Calculations on an ordered monolayer of the aminosilane C12H29NSi (O-H* + R-SiMe2(NMe2) → O-SiMe2R* + HNMe2, R = octyl) on hydroxylated rutile SnO2(110), with 4.7 terminal OH and 4.7 bridging OH per nm² (2.33 × 10¹⁴ molecules/cm², 1 per cell) with rev-vdW-DF2 (remark: not checked against measurements; sensitive to the slab's thickness) yield a reaction energy per molecule relative to the uncoated surface and gas-phase molecules (negative = favorable) of -1.14 eV and an areal reaction energy ΔE/A (uncoated surface and gas as reference, ΔE < 0 favorable) of -2.7 eV/nm².
With r2SCAN, we obtain for an O atom (bonded to 2 In and 2 Zn at 1.95 to 2.20 Å) in amorphous In-Zn oxide (In:Zn = 1:2) (defect-free, quenched sample 3) (remark: such values missed their lab check; a learned potential made the glass) a C_Q(¹⁷O) of 1.79 MHz and a ηQ of 0.56.
With PBEsol on HSE06 geometries, we obtain for the Y-Hf pair (Y_Zr–Hf_Zr) in monoclinic zirconia (charge +1, spin 1, about C1 symmetry, nucleus: O with 2 Zr at 2.01 to 2.14 Å and 1 Y at 2.17 Å, 2.83 Å from the atom with the most spin) a ¹⁷O Fermi contact term of -2.96 MHz, an axial component of the ¹⁷O hyperfine tensor, (A∥ − A_iso)/2 of -4.82 MHz, an electric quadrupole interaction constant eQV_zz/h of O-17 of -1.02 MHz and a ∫(ρ↑ − ρ↓) dV over the atom's Voronoi cell of 0.072 electrons.
Calculations on a 3-atom Sn cluster on Si(100)-(2×1), with one H on each dimer atom (lowest form found, unreacted with the surface) with PBEsol (remark: the same calculation in r2SCAN+rVV10 missed its lab check; rests on an intact structure that is metastable against reacting with the surface; the program warned about an electronic state; the heaped form may be barely stable, or a saddle) yield a cluster binding energy per atom with respect to atoms in vacuum (> 0 if bound) of 2.38 eV.
Calculations on the reaction Rh(hfac)(CO)2* → Rh(CO)2* + hfac* on Rh(111) precovered with 23.5 B per nm² (1.57 nm² cell, hfac: hexafluoroacetylacetonate) with rev-vdW-DF2 (remark: the layer has a lower arrangement that the search missed; the saddle has no imaginary mode on a rigid slab; the surface itself rearranges; the search may have missed a lower arrangement of the layer; DFT didn't follow the whole path; an earlier saddle may be higher) yield a r(Rh···O) of the scissile bond in the transition structure of 2.58 Å, a net atomic Bader charges summed over the adsorbate in the transition state of -3.00 e and a zero-point energy correction to the forward activation energy of -0.02 eV.
With rev-vdW-DF2, we obtain for solid Pd(C8H5F3NO)2 (C8H5F3NO has SMILES [O-]C(=Cc1ccccn1)C(F)(F)F) (molecular solid crystallizing in P-1, primitive cell containing 2 formula units) (remark: this method missed its lab check on differences between like compounds; this functional's sublimation energies depend on the pseudopotentials) a sublimation enthalpy ΔH_sub at 298 K of 143.5 kJ mol⁻¹.
Calculations on P on O's site in cubic Y2O3 (space group Ia-3) (with the pure elements as reservoirs) with HSE06 (remark: an unsure finite-size correction; not checked against measurements) yield a ΔEf(q = +7) with the Fermi energy at the VBM of -8.50 eV.
With HSE06 ΔSCF on r²SCAN+rVV10 geometries, we obtain for a Si atom (bonded to 2 N and 2 C) of intact adsorbed SiMe2(NMe2)2 on hydroxylated (001) surface of anatase TiO₂ with 4.7 terminal OH groups per nm² (adsorbed at a surface density of 0.78 × 10¹⁴ per cm²) (remark: its lab check passed, but had no case like this; the real surface's full reconstruction is left out; at best metastable, as a reacted form is lower) a BE(Si 2p3/2) relative to E_vac of the surface prior to adsorption (single-line experimental calibration) of 106.19 eV.
Calculations on monolayer MoTe₂ with an adsorbed Mg_4 cluster (prior to any reaction with the substrate) with rev-vdW-DF2 (remark: the same calculation in r2SCAN+rVV10 missed its lab check) yield an energy difference between heaped or upright and flat-lying structures (former minus latter) of 0.27 eV.
With r²SCAN+rVV10, we obtain for the reaction O-SiHCl2* + OH → O-SiCl2* + H2O (hydrogen abstraction by a radical; following O-H* + SiHCl3 → O-SiHCl2* + HCl; the grafted Si is bonded to one O of the surface) on α-cristobalite SiO₂(101) with a single-silanol density of 4.9 nm⁻² (periodic cell with a 1.63 nm² cross section) a reaction zero-point energy change ΔZPE (infinitely separated reactants to infinitely separated products) of 0.09 eV.
Calculations on LiRh₃ (space group Imm2, orthorhombic) with RPBE + Boltzmann transport (remark: the same calculation in r2SCAN missed its lab check) yield an electron-phonon resistivity at 295 K along [100] of 8.85 μΩ-cm, a ρb(295 K), phonon-limited of 21.3 μΩ-cm, an electron-phonon resistivity at 295 K along [001] of 14.0 μΩ-cm and a ρph,avg at 295 K (average over directions) of 13.0 μΩ-cm.
With r2SCAN, we obtain for Ti diffusion along the Σ11 (113)[1-10] symmetric tilt grain boundary in bcc Mo (remark: this method missed its lab check) a segregation energy relative to the most stable site in bulk Mo (negative = favourable) of -0.27 eV.